First-principles data

HSEsol run on Tl2HfI6 (Fm-3m) finished: volume = 39.2 Å³ per atom
HSE06 hybrid DFT run on NaAuS2 (C2/m) finished: volume = 23.2 Å³ per atom
r2SCAN0 run on magnesium metaborate (P21) finished: volume = 7.8 Å³ per atom
r2SCAN meta-GGA run on Gd4PdSb4 (R3m) finished: volume = 28.8 Å³ per atom